| crystal | space group | system | theory | remark | result |
|---|---|---|---|---|---|
| In-Ga-Zn oxide (amorphous, 3:2:1 metal atomic ratio) | - | O atom (of a hydroxyl; neighbours Ga at 1.99 Å (which has 5 O), Ga at 2.04 Å (6 O); H at 0.984 Å; 0.98 Å from the defect) at interstitial H (charge -1; as a hydroxyl; nearest metals Zn at 2.4 Å, Ga at 2.4 Å, Ga at 2.5 Å, Ga at 2.7 Å and In at 2.9 Å) | r2SCAN ΔSCF | a learned potential made the glass; metals trap two of the electrons, and in HSE06 such forms are almost never as stable as charge +1; includes a lasting rearrangement of the glass; without the cell's charged background, about 0.2 eV higher per unit of positive charge | O 1s BE shift vs. mean O BE of the defect-free film 0.42 eV |
| gaseous AlC10H17N2, the monomer of Al2(C9H14N2)2(Me)2 (C9H14N2 has SMILES CC(C)(C)[N-]Cc1ccc[n-]1) | - | from the crystal with space group C2/c, 4 formula units per primitive cell | rev-vdW-DF2 | - | electric dipole moment 3.29 D |
| Ir impurity at the Σ9 (221)[11̄0] symmetric tilt grain boundary in body-centered cubic Mo | - | solute coverage of one atom per 0.89 nm² | DFT (r2SCAN) | this method missed its lab check | segregation energy at the preferred site with respect to the substitutional position in bulk Mo (negative = exothermic) -1.71 eV |
| clean Ir(111) surface | - | band of the skeletal bend at C bonded to three Ir and O (mixed with the antisymmetric Ir-C stretch of C bonded to three Ir and O; skeletal bend at Ir bonded to C and 9 Ir; one mode per cell) at the reacting site after the step CoCp(CO)2 → Co(C5H5)(CO)* + CO*, supercell cross-section 1.0 nm² | r2SCAN+rVV10 | not checked against measurements; the product may have lower forms | surface-normal component of the infrared intensity per cell 0.2 km/mol |
| α-Al₂O₃ | R3̄c | interstitial Ag atom, lowest-energy configuration for each charge state | DD-r2SCAN | the same atoms are lower as another defect; the supercell may bias an open shell's anisotropy; not checked against measurements | strain derivative of the defect formation energy, dE_f/dε, for biaxial tension in the (001) plane, q = +3, EF at the VBM -119 meV/%; slope of defect formation energy vs. tensile strain, uniaxial stress along [100], charge +3, Fermi level at the valence band edge -42 meV/% |
| In-Ga-Zn oxide (amorphous, 2:1:2 metal atomic ratio) | - | Ga atom (neighbours O at 1.84, 1.97, 1.99 and 2.19 Å; H at 1.56 Å; nearest metal Ga at 3.07 Å; 1.56 Å from the defect) at an O vacancy with one H 2.9 Å away (charge -1; as H on metal; the missing O was bonded to 2 Ga and 1 Zn; the metals nearest to the vacant site are In at 2.1 Å, In at 2.1 Å, Zn at 2.2 Å, Zn at 3.3 Å and Ga at 3.4 Å) | DFT (r2SCAN) | not checked against measurements; a learned potential made the glass; it may ionize in a larger cell; metals trap two of the electrons, and in HSE06 such forms are almost never as stable as charge +1; includes a lasting rearrangement of the glass; without the cell's charged background, about 0.2 eV higher per unit of positive charge; with the core hole its sign may differ | initial-state Ga 1s core-level binding energy shift relative to the Ga average in the defect-free film 0.21 eV; initial-state gallium 1s core-electron binding energy minus that of the same atom without the defect 0.11 eV |
| 4H-SiC | - | N–N defect pair (Nᵢ–N_C), 4H polytype, charge +1, Cs symmetry, atom: the defect's N nearest to C, with 1 C and 2 Si as neighbours | DFT (r2SCAN) | - | ωE (stiffest axis, all other atoms clamped) 968 cm-1; Einstein wavenumber along the intermediate principal axis (all other atoms fixed) 961 cm-1; lowest vibrational wavenumber from the single-atom partial Hessian (all other atoms frozen) 339 cm-1 |
| GaP | - | Au substituting for Ga, charge +1, spin 3/2, about Td symmetry, nucleus: Au with 4 P at 2.42 Å, part of the defect and with the most spin | DD-PBE0 on HSE06 geometries | transition-metal guests' couplings missed their lab check; the ground state is unsure; the orbital term is left out, and may be large | ¹⁹⁷Au isotropic hyperfine coupling constant -42.3 MHz; b(¹⁹⁷Au) (A∥ = A_iso + 2b) 0.00 MHz |
| [Ga(H₂O)₆]3+ + C₆H₁₈N₄ = [Ga(C₆H₁₉N₄)(OH)(H₂O)₂]3+ + 3 H₂O (aqueous) | - | ligand, in any protonation state: triethylenetetramine | r2SCAN-D4/SMD//B3LYP-D4 with no outer waters | the same calculation in ωB97M-V/SMD missed its lab check; the method's mean absolute error on like measurements is 10.1 log units | log10 K_assoc at T = 25 °C 35.5 |
| MoN | Pnma | K substituting for Mo, Δμi ≤ 0 and vacancy E_f ≥ 0 as the only bounds on the rich limits, no limits from other compounds | RPBE on r2SCAN geometries | not checked against measurements; the perfect host can distort, which makes this less sure | solution energy of K under Mo-rich conditions, relative to bulk K 4.27 eV; solution energy of K under N-rich conditions, relative to bulk K 3.83 eV |
| AlN | - | C substituting for Al, charge 0, Cs symmetry, local vibrational mode: the highest of 3 | DFT (r2SCAN) | - | KE(defect C)/KE(mode) 0.66; modal KE fraction (N neighbour, 1.49 Å from defect C) 0.12; KE(N)/KE(mode) for N at 1.50 Å from defect C (higher ratio of 2 such atoms) 0.07; proportion of the vibrational mode's kinetic energy carried by an N neighbour 1.50 Å away from the C of the defect (lesser share of 2 such neighbours) 0.05; inclination to the c axis of the motion of the carbon atom in the defect 20 deg |
| Au | Fm3̄m | N at a vacancy trap site, N adjacent to 3 Au, relative to the vacancy-free host and N₂ gas | DFT (r2SCAN) | not checked against measurements | dissolution energy neglecting zero-point vibrations 4.18 eV; E_sol (with ZPE) 4.17 eV |